Simulation summary

Q: What does LAK on r²SCAN geometries give for an O atom (bonded to 3 In and 1 Zn; 2.93 Å from the defect) at an O vacancy with one H 4.0 Å away (charge -1; as H on metal; the missing O was bonded to 2 In and 2 Zn; the metals nearest to the vacant site are In at 1.3 Å, In at 1.7 Å, In at 2.8 Å, Zn at 3.8 Å and Ga at 3.8 Å) in amorphous In-Ga-Zn-O (In:Ga:Zn = 3:1:2) (remark: such values missed their lab check; a learned potential made the glass; metals trap two of the electrons, and in HSE06 such forms are almost never as stable as charge +1)?
A: The C_Q (e²qQ/h) of ¹⁷O is 0.97 MHz.

Q: What does harmonic transition-state theory on optB88-vdW//rev-vdW-DF2 give for the reaction Rh(cod)(Cp)* → Rh(cod)* + (Cp)* on Rh(100) (cod: 1,5-cyclooctadiene) (remark: the same calculation in rev-vdW-DF2 missed its lab check on barriers; the path may rise further; only an estimate, as no saddle converged)?
A: The log10 of the forward rate coefficient in s⁻¹ at 200 °C is 5.1, the log10 of the forward rate coefficient in s⁻¹ at 300 °C is 6.3, the log10 of the forward rate coefficient in s⁻¹ at 400 °C is 7.1, the log₁₀(k_−1/s⁻¹), reverse step, per site with θ = 1 for each reacting adsorbate, T = 300 °C is -16.3 and the log10 of the reactive sticking probability at 300 °C is 0.0.

Task: estimate the optB88-vdW//rev-vdW-DF2 result for the reaction RuCp2* → Ru(Cp)* + (Cp)* on Ru(10-15) precovered with 8.9 NH per nm² (1.69 nm² cell) (remark: the same calculation in rev-vdW-DF2 missed its lab check on clean surfaces' barriers).
Answer: activation energy from the adsorbed reactant 1.67 eV and ETS relative to the gas-phase reactant 0.65 eV

Q: What does TASK on r²SCAN geometries give for InAlP2 (P-4m2) containing 1.4×10²¹ Zn atoms/cm³ in place of 12.5% of the In atoms (ordered alloy, periodic array of neutral dopants, at the undoped r2SCAN lattice, no spin-orbit coupling) (remark: not checked against measurements)?
A: The penetration of the Fermi level into the valence band is 0.284 eV and the depth of EF below the CB edge is 2.853 eV.

Task: estimate the r²SCAN+rVV10 result for the band of the O-H stretch of weakly hydrogen-bonded OH bonded to Si (the higher in wavenumber of 2 such; 2 modes per cell) at the reacting site before the step O-H* + Hf(MeCp)2Me(OMe) → O-Hf(MeCp)2Me* + MeOH on (101) surface of α-cristobalite SiO2 with 4.9 Q³ silanols/nm² (1.6 nm² cell) (remark: such values missed their lab check in r2SCAN+rVV10).
Answer: intensity-weighted average harmonic wavenumber 3772 cm-1 and harmonic frequency ω of the deuterated analog (D for H) 2747 cm-1

Task: estimate the TASK result for oxygen vacancy near the Al2SiO5/GaN(0001) interface (1.1 Å into the amorphous Al2SiO5 from interface 2, the N face, (000-1), of GaN against Al2SiO5, at a site bonded to 2 Al + 1 Si) (remark: one site in one model; a lower structure may be missing; the same calculation in HSE06 missed its lab check).
Answer: effective correlation energy U (negative for negative-U behavior), charge state +1 -1.51 eV

Task: estimate the RPBE on rescaled r²SCAN geometries result for interstitial Br in IrSi (Pnma) (Br takes a site of Si and pushes that atom out, under 1 bar each of HBr and H2, if no compound forms) (remark: not checked against measurements; the lowest interstitial has a host atom off its site, which may take a high barrier to reach; the small cell strains the interstitial, raising its energy).
Answer: log₁₀ ceq (dissolved Br atoms per host atom, T = 100 °C) -89.6, log₁₀ ceq (dissolved Br atoms per host atom, T = 400 °C) -51.9 and log₁₀ ceq (dissolved Br atoms per host atom, T = 800 °C) -34.2

Q: What does harmonic transition-state theory on RPBE//rev-vdW-DF2 give for H transfer from adsorbed CNH2 to the Mo/Si-terminated tetragonal MoSi2(110) surface to give CNH* and H*?
A: The log10 of the forward rate coefficient in s⁻¹ at 200 °C is 2.2, the log10 of the forward rate coefficient in s⁻¹ at 300 °C is 4.1, the log10 of the forward rate coefficient in s⁻¹ at 400 °C is 5.5 and the log₁₀(k_−1/s⁻¹), reverse step, per site with θ = 1 for each reacting adsorbate, T = 300 °C is 6.5.

Q: What does r2SCAN meta-GGA give for the Sr_{Zr}–Cl_{O} complex in monoclinic ZrO2 (P21/c) (charge -1, on the O site with 3 Zr at 2.05 to 2.16 Å)?
A: The O Bader charge averaged over 4 atoms located 3.5 Å from the center of the defect is -1.35 e, the Bader charge on a single O atom at 3.9 Å from the defect centre, the lower of 2 distinct values there is -1.36 e, the partial charge q from Bader analysis of one O atom 3.9 Å away from the defect center, the higher in signed value of 2 types there is -1.30 e, the Bader charge of one Zr atom 4.1 Å from the defect center is 2.63 e, the Bader charge of one Zr atom 4.2 Å from the defect center is 2.65 e and the Bader charge of one O atom 5.3 Å from the defect center is -1.30 e.

Task: estimate the HSE06 on r²SCAN geometries result for an O atom (bonded to 4 Zn; 2.93 Å from the defect) at an O vacancy (charge 0; the missing O was bonded to 4 Zn; nearest metals Zn at 1.2 Å, Zn at 1.5 Å, Zn at 2.6 Å, Zn at 3.0 Å and Zn at 3.0 Å) in amorphous In-Zn-O with In:Zn = 1:3 (remark: such values missed their lab check; a learned potential made the glass; it may ionize in a larger cell; includes a lasting rearrangement of the glass).
Answer: C_Q (e²qQ/h) of ¹⁷O -2.57 MHz

Task: estimate the HSE06 hybrid DFT result for H_i near the o-HfO2(100)/a-SiO2 interface (0.7 Å into the amorphous SiO2 from interface 1, bonded to 1 O at charge +1, bonded to 1 Si at charge -1) (remark: one site in one model).
Answer: net magnetic moment (spin only) in charge state +1 0.00 μB, nearest-neighbour distance of the H atom (H–O), q = +1 0.967 Å and intrinsic atomic orbital (IAO) partial charge of H in charge state +1 0.41 e

Q: What does HSE06+rVV10 on r²SCAN+rVV10 geometries give for Zr single atom + 2 V_Se2 (adjacent columns) in free-standing 1H-MoSe2 monolayer (remark: the same calculation in r2SCAN+rVV10 missed its lab check; at its deepest site the atom has taken the place of one Mo, which it pushed off)?
A: The E_ads at the most favorable site, referenced to the isolated atom, positive for binding is 7.37 eV and the energy change from an adatom on the pristine sheet to the most stable site is -4.80 eV.

Task: estimate the r²SCAN+rVV10 result for the reaction Al-O + HCl → Al-Cl + H-O of one molecule with one Al-O bond in glassy Al3O3N (at one 1.81 Å bond picked for a low transition state, with the attacked Al bonded to 4 O and 1 N, and the leaving O to 3 Al at angles of 102° and 130° to the bond, in the product) (remark: a learned potential made the glass; other bonds change too; the molecule falls apart with no barrier; the attacked bond doesn't fully break).
Answer: net charge on the attacked Al by Bader partitioning 2.50 e, net Bader charge on the departing O -1.52 e, QTAIM charge of the molecule's Cl atom -0.86 e and atoms-in-molecules (AIM) net charge of the transferred hydrogen 0.63 e

Q: What does BEEF-vdW on rev-vdW-DF2 geometries give for an ordered monolayer of the carboxylic acid C13H23F3O2 (R-COOH → RCOO* + ½ H2, R = 12,12,12-trifluorododecyl) on clean Pt(111) single-crystal surface (remark: not checked against measurements; a small difference, which magnifies errors)?
A: The ΔE per added molecule (3.75 → 4.28 molecules/nm², ΔE < 0 favorable) is 0.5 eV and the ΔE per added molecule (4.28 → 5.00 molecules/nm², ΔE < 0 favorable) is 0.4 eV.

Q: What does r2SCAN meta-GGA give for an O atom (bonded to 2 In and 1 Ga; 2.74 Å from the defect) at interstitial H (charge -1; as H on metal; nearest metals Zn at 1.7 Å, Zn at 1.7 Å, In at 3.2 Å, In at 3.2 Å and Zn at 3.5 Å) in amorphous In-Ga-Zn-O (In:Ga:Zn = 2:1:2) (remark: not checked against measurements; a learned potential made the glass; usually not the lowest form at this charge; without the cell's charged background, about 0.2 eV higher per unit of positive charge; with the core hole its sign may differ)?
A: The O 1s binding energy shift in the initial-state approximation, relative to the O mean in the pristine film is 0.06 eV and the initial-state O 1s core-level binding energy shift relative to the same atom in the defect-free structure is -0.01 eV.

Task: estimate the r²SCAN ΔSCF result for an O atom (neighbours Ga at 1.86 Å (which has 4 O), Ga at 1.91 Å (3 O), Zn at 1.99 Å (4 O); 2.02 Å from the defect) at an O vacancy (charge 0; the missing O was bonded to 1 Ga and 3 Zn; nearest metals Ga at 1.4 Å, Zn at 2.0 Å, Zn at 2.4 Å, Zn at 2.5 Å and Ga at 3.4 Å) in amorphous Ga-Zn-O with Ga:Zn = 1:2 (remark: not checked against measurements; a learned potential made the glass; includes a lasting rearrangement of the glass).
Answer: O 1s BE shift vs. mean O BE of the defect-free film -0.36 eV

Q: What does LAK on r²SCAN geometries give for an O atom (bonded to 3 In and 1 Zn; 2.69 Å from the defect) at an O vacancy (charge 0; the missing O was bonded to 3 In; nearest metals In at 1.7 Å, In at 2.0 Å, In at 2.3 Å, Ga at 3.0 Å and Ga at 3.5 Å) in amorphous In-Ga-Zn-O (In:Ga:Zn = 3:2:1) (remark: such values missed their lab check; a learned potential made the glass)?
A: The C_Q (e²qQ/h) of ¹⁷O is 3.14 MHz.

Task: estimate the ωB97M-V/SMD//B3LYP-D4 result for the aqueous cleavage of the Si-O bond of Si(OH)2F-OSiH3 (a cluster model of SiO2) by H3PO4 (4 further explicit waters, etchant at 1 mol/L, associative path) (remark: this method missed its lab check).
Answer: ΔG of the reactant complex vs. separated reactants (25 °C) 15.9 kJ mol⁻¹, relative Gibbs energy of TS1 (Si-O formation, 25 °C, separated reactants taken as zero) 36.7 kJ mol⁻¹, relative Gibbs energy of the intermediate adduct (25 °C, separated reactants taken as zero) 24.5 kJ mol⁻¹, ΔG_TS2 (Si-O breaking + H transfer, T = 25 °C, relative to the free reactants) 63.7 kJ mol⁻¹ and ΔGPC relative to isolated reactants (T = 25 °C) 39.7 kJ mol⁻¹

Q: What does HISS give for interstitial H near the interface of amorphous SiO2 on β-Ga2O3(-201) (5.2 Å into the β-Ga2O3 from interface 1, bonded to 1 O at charge +1, bonded to 1 Ga at charge -1) (remark: one site in one model; the H stays a proton, with its electrons on the stack's own atoms; its depth differs with its charge; the same calculation in HSE06 missed its lab check)?
A: The effective correlation energy U (negative for negative-U behavior), charge state 0 is -2.26 eV.

Task: estimate the transition-state theory with Eckart tunneling on ωB97M-V//ωB97X-D3(BJ) result for the gas-phase protolysis TiCpCl2F + HF → TiCpClF2 + HCl (remark: this method missed its lab check on rates).
Answer: base-10 logarithm of the high-pressure-limit probability of reaction per collision at 100 °C -8.3, base-10 logarithm of the high-pressure-limit probability of reaction per collision at 200 °C -7.5, base-10 logarithm of the high-pressure-limit probability of reaction per collision at 300 °C -7.0 and base-10 logarithm of the high-pressure-limit probability of reaction per collision at 400 °C -6.6

Q: What does r2SCAN meta-GGA give for O vacancy in the vicinity of the a-Al2O3/a-ZrO2 interface (5.4 Å into the amorphous ZrO2 from interface 1, total charge +2, reaction: H in the O vacancy + H on a nearby anion → the vacancy + H2) (remark: one path at one site in one model; only H's modes are counted; not checked against measurements)?
A: The ZPE correction to Ea,fwd with ordinary hydrogen (protium) is -0.147 eV, the ΔE_ZPE‡ (forward, D) is -0.104 eV, the zero-point correction to the reverse barrier with hydrogen is -0.077 eV, the zero-point vibrational energy correction to the reverse activation barrier, deuterium isotope is -0.054 eV, the reaction ZPE change, products minus reactants, with ¹H is -0.070 eV and the ZPE correction to ΔE_rxn with D in place of H is -0.050 eV.

Task: estimate the HSE06 hybrid DFT result for Sr on Hf's site next to a vacancy of O in monoclinic HfO2 (P21/c) (on the O site with 3 Hf neighbours at a mean 2.08 Å, net spin 0 μB at charge +2 and 1 μB at charge +1, in a metastable form at charge +2) (remark: may be a broken-symmetry spin state; one charge is never the lowest (negative U); such energies were too low in their lab check).
Answer: vertical emission energy for radiative capture of an electron by the defect in charge state +2 4.18 eV

Q: What does PBEsol on r²SCAN geometries give for vacancy-assisted Y migration in WSi2 (I4/mmm) (on W's site, paired with a vacancy of W) (remark: not checked against measurements; an upper bound; activation energies built on it missed their lab check)?
A: The in-plane migration barrier, (001) plane is 6.11 eV, the upper bound on the migration barrier for three-dimensional diffusion is 9.56 eV and the highest transition-state energy among the impurity hops, referenced to the ground-state impurity–vacancy complex is 5.88 eV.

Q: What does r²SCAN on HSE06 geometries give for the Zn_{Ga}–Ge_{Ga} complex in β-Ga2O3 (charge +1, spin 1/2, on the Ga site with 4 O at a mean 1.84 Å and the Ga site with 4 O at a mean 1.84 Å, about C1 symmetry, nucleus: O with 2 Ga at 1.91 to 2.03 Å and 1 Zn at 2.01 Å, with the most spin) (remark: in a test radical the isotropic part was over 25% off the all-electron value)?
A: The ¹⁷O isotropic hyperfine coupling constant is -95.7 MHz and the anisotropic ¹⁷O hyperfine coupling constant b (A∥ = a + 2b) is -97.1 MHz.